Ca6CuAg3 (P21/m) by DFT (r2SCAN) → volume 29.8 Å³/atom